First-principles data

DFT-HSE06 gives chlorine interstitial (Cl_i) in amorphous In-Zn oxide with In:Zn = 1:5 (at a site where it rests at charge -1 as a chloride ion, with Cl bonded to Zn at 2.45 Å, Zn at 2.46 Å, Zn at 2.51 Å, In at 2.73 Å, Fermi level at the conduction band minimum, against ½Cl2) (remark: a learned potential made the glass; not checked against measurements; one site in one model) an energy required to form the defect in charge state -1 of -0.51 eV.

binary-encounter-Bethe (BEB) theory on Hartree-Fock orbitals with an ωB97M-V threshold predicts that gaseous LaCl (name: lanthanum monochloride) (remark: not checked against measurements; its ionization threshold is unsure; Hartree-Fock's electronic state may differ from DFT's; a ground state's spin is unsure; spin-contaminated) has a total electron ionization cross section at 8 eV of 2.25 Å², a total electron ionization cross section at 10 eV of 3.70 Å², a total electron ionization cross section at 12 eV of 4.77 Å², a total electron ionization cross section at 15 eV of 6.67 Å², a total electron ionization cross section at 20 eV of 8.75 Å² and a total electron ionization cross section at 30 eV of 10.5 Å².

DFT-r2SCAN predicts that a Zn atom (bonded to 4 O; 3.04 Å from the defect) at interstitial H (charge -1; as H on metal; nearest metals Ga at 1.6 Å, In at 2.2 Å, Ga at 3.0 Å, Zn at 3.0 Å and Ga at 3.3 Å) in amorphous indium gallium zinc oxide with an atomic ratio of In:Ga:Zn = 2:3:1 (remark: not checked against measurements; a learned potential made the glass; usually not the lowest form at this charge; includes a lasting rearrangement of the glass; without the cell's charged background, about 0.2 eV higher per unit of positive charge; with the core hole its sign may differ) has an initial-state Zn 1s core-level binding energy shift relative to the Zn average in the defect-free film of 0.04 eV and an initial-state Zn 1s core-level shift (CLS) from the same atom's binding energy in the pristine structure of -0.24 eV.

r2SCAN+rVV10 gives wurtzite-type Al₀.₇₅Sc₀.₂₅N with boron substituted on 12.5% of the cation sites (fully relaxed, one Al₃₀Sc₁₂B₆N₄₈ SQS, uniform switching through the layered hexagonal (P6_3/mmc) structure) a volume per cation site (TS) of 20.74 Å³, a c/a ratio at the saddle point of 1.330 and a calculated E_g (at the transition state) of 2.0 eV.

B3LYP-D4/C-PCM predicts that Si-Ge bond breaking by HF₂⁻(aq) in SiGe modeled as a SiH(GeH₃)(SiH₃)-GeH₃ cluster (1 M etchant, 3 more waters treated explicitly, associative channel) (remark: this method missed its lab check; ωB97M-V's barriers for Ge and SiGe are far above those from measured etch rates) has a ΔG at 25 °C from the lower to the upper of the two points defining the ωB97M-V barrier of 115.8 kJ/mol.

r2SCAN+rVV10 predicts that an inhibitor layer of benzaldehyde (bound by benzaldehyde → C7H5O* + ½ H2) on bare (0001) face of ruthenium (A = 1.57 nm² per cell) (remark: this method missed its lab check on layers' densities and losses) has an areal density at saturation (limit: no sites left, or further molecules bound more than 2.0 eV less strongly than the first) of 2.5 molecules per nm².

PBEsol ΔSCF on HSE06 geometries gives a Hf atom (bonded to 7 O at 1.99 to 2.50 Å; 5.3 Å into the amorphous HfO2 from the interface) in a stack of all-amorphous HfO₂-on-InGaZnO₄ stack (remark: atoms' shifts narrowly missed their lab check; one small model of the interface; the frozen core made Hf's shifts 21% too large in test molecules) a Hf 4f core-electron binding energy shift (ΔCEBE), with the a-HfO₂ interior average set to zero of -0.21 eV, an initial-state component of the hafnium 4f chemical shift from the mean peak position inside the amorphous HfO₂ of -0.21 eV and a ΔBE(Hf 4f) from final-state screening (vs. a-HfO₂ interior average) of 0.00 eV.

ωB97M(2)//PBE0-D3(BJ) predicts that the gas-phase reaction Rh(Me-amd)(cod) + NH3 → Rh(NH2)(cod) + HMe-amd (Me-amd: N,N'-dimethylacetamidinato, cod: 1,5-cyclooctadiene) (remark: not checked against measurements) has a ΔH_298K for the reaction of 152.3 kJ/mol.

HSE06//r2SCAN+rVV10 gives the hydroxylated β-Ga₂O₃(010) surface (5.8 terminal OH nm⁻², 5.8 bridging OH nm⁻²) after substitution of Cl for 11.6 OH nm⁻² (surface area of 1.37 nm² per cell) (remark: a rebuilt layer, which a real surface needn't reach) a vacuum level shift relative to the unmodified surface, referenced to the electrostatic potential deep in the slab of 1.58 eV.

DFT (LDA) gives wurtzite GaN with 8.33% Mg and 8.33% Zr on the cation sublattice ((0001) film, ε_xx = ε_yy = -2%, single SQS cell (Ga₄₀Mg₄Zr₄N₄₈), single ferroelectric domain) (remark: not checked against measurements) an elastic constant C11 of 346 GPa, an elastic constant C12 of 164 GPa, an elastic constant C13 of 120 GPa, an elastic constant C33 of 364 GPa and an elastic constant C44 of 76 GPa.

optB88-vdW//rev-vdW-DF2 gives the reaction CH3CH2C* → CH3CHC* + H* on Si-terminated hexagonal MoSi2(10-11) (remark: not checked against measurements) a surface reaction energy ΔE, each adsorbate in its own cell of -0.21 eV.

PBEsol with a finer k-mesh on r2SCAN+rVV10 geometries gives a CoAl/HfO₂/CoAl capacitor (polar Pca2_1 (001) film, (110) electrodes, short-circuited) (single-domain film of 8 cation layers, sharp interfaces, CoAl (CsCl structure) strained to the film lattice, P relative to cubic fluorite) (remark: the same calculation in r2SCAN+rVV10 missed its lab check; the electrode is strained by up to 7.3%; includes any change in the interface's bonding) an electron barrier change ΔΦ_n upon polarization switching (away from the electrode minus toward it) of -0.83 eV.

r2SCAN+rVV10 predicts that the reaction AlHMe2 → AlMe2* + H* (dissociative adsorption) on Rh(111) surface, no adsorbates or surface termination groups (A = 0.99 nm² per surface cell) (remark: r2SCAN+rVV10's magnetism here may be an artefact; the saddle covers only a later part of the step) has a Bader charge on the reacting Rh atom in the transition state of -0.46 e, a Bader charge on the reacting Al atom in the transition state of 2.22 e and a Bader charge on the reacting H atom in the transition state of -0.14 e.

ωB97X-D3(BJ) gives gaseous Ru(NH2)3⁺ (singlet, cation of: triamidoruthenium) (remark: a ground state's spin is unsure) a Ru Hirshfeld charge of 0.71 e, a minimum Hirshfeld fragment charge q(NH₂) of one amido ligand of 0.08 e and a maximum amido ligand charge (Hirshfeld) of 0.13 e.

DFT-r2SCAN predicts that In on Al's site in wurtzite AlN (P63mc) has a QTAIM charge of the In atom with the defect in the 0 charge state of 1.57 e.

HSE06 on r2SCAN geometries gives an In atom (bonded to 6 O; 2.24 Å from the defect) at an O vacancy (charge +2; the missing O was bonded to 3 In and 1 Zn; nearest metals Zn at 2.1 Å, In at 2.2 Å, In at 2.3 Å, In at 2.3 Å and Ga at 3.4 Å) in amorphous indium gallium zinc oxide with an atomic ratio of In:Ga:Zn = 10:1:1 (remark: such values missed their lab check, which had only other elements; a learned potential made the glass) a ¹¹⁵In quadrupolar coupling constant C_Q of 238 MHz.

PBE0-D3(BJ)//ωB97X-D3(BJ) gives the gas-phase DEA channel P(NH₂)₂ + e⁻ → P(NH₂) + NH₂⁻ (remark: not checked against measurements; a ground state's spin is unsure) a thermochemical threshold at 0 K of 2.73 eV.

DFT-r2SCAN gives an In atom (neighbours O at 2.14, 2.19, 2.21, 2.25 and 2.34 Å; nearest metal Ga at 3.04 Å; 2.11 Å from the defect) at an O vacancy (charge +1; the missing O was bonded to 1 In and 2 Ga; nearest metals Ga at 1.7 Å, In at 2.1 Å, Ga at 2.4 Å, Ga at 2.7 Å and Ga at 3.5 Å) in amorphous In-Ga oxide (In:Ga = 3:1) (remark: a learned potential made the glass; this form is never the stable one in HSE06) a local s spin magnetization inside the PAW sphere of 0.041 electrons, a spin-up minus spin-down p occupancy of the atom's PAW sphere of 0.036 electrons and a n_d↑ − n_d↓ in the atom's PAW sphere of 0.010 electrons.

ωB97M-V//ωB97X-D3(BJ) gives the gas-phase ion-pair formation e⁻ + TaEtCl3 → TaCl3⁻ + C2H5⁺ + e⁻ (remark: not checked against measurements; a ground state's spin is unsure) a thermochemical threshold at 0 K of 9.37 eV.

DFT-PBEsol predicts that δ-AuSn (P63/mmc) (remark: not checked against measurements) has a product of bulk resistivity and electron mean free path for current along a, with constant mean free path of 10.4 ×10⁻¹⁶ Ω m², a ρ₀λ product along c (constant mean free path approximation) of 12.2 ×10⁻¹⁶ Ω m² and an orientation-averaged ρ₀λ figure of merit in the constant-mean-free-path approximation of 11.0 ×10⁻¹⁶ Ω m².

LC-ωPBE-D3(BJ)/SMD//B3LYP-D4 with no outer waters predicts that the aqueous conversion of [SbF2(OH)3]²⁻ (roughly square pyramidal, singlet) to [SbOF2(OH)]²⁻ (seesaw, singlet) (balanced by liquid water) (remark: not checked against measurements) has a ΔG° at 25 °C of 15.1 kJ/mol.

ωB97M-V//ωB97X-D3(BJ) gives the gas-phase dissociative ionization e⁻ + TiCl(NMe2) → Ti(NMe2) + Cl⁺ + 2 e⁻ (remark: not checked against measurements; a ground state's spin is unsure) a thermochemical threshold at 0 K of 18.13 eV.

DFT-r2SCAN predicts that an O atom (bonded to 1 In and 3 Zn; 2.73 Å from the defect) at interstitial H (charge -1; as H on metal; nearest metals Zn at 1.7 Å, Zn at 1.7 Å, Zn at 2.9 Å, In at 2.9 Å and Zn at 3.1 Å) in amorphous In-Zn-O with In:Zn = 1:3 (remark: such values missed their lab check; a learned potential made the glass; usually not the lowest form at this charge; the sign means little, as η is near 1) has a C_Q (e²qQ/h) of ¹⁷O of -2.40 MHz and an asymmetry parameter of the nuclear quadrupole interaction of 0.93.

ωB97X-D3(BJ) gives a gas-phase ligand-exchange intermediate (reactants CuI + BH₃, products CuH + BH₂I) (multiplicity 1, old and new bonds coexisting, off-pathway) a ΔS(298 K, 1 bar) relative to separated reactants of -121.1 J/(mol K), a Cu–B distance for the extra bond between the two reactants of 2.19 angstrom, a MBO of the extra Cu–B bond between the two reactants of 0.35 and a Hirshfeld fragment charge (first reactant) of 0.29 e.